Calculated properties

When a neutral Se antisite on the S site (SeS) (site 1 of 3) in Cd$_6$S$_5$Se (No. 146) (24-atom cell, from the pure elements) is calculated with PET-MAD-S 1.6+D3(BJ) (machine-learned potential), the ΔE$_f$ is 0.25 eV.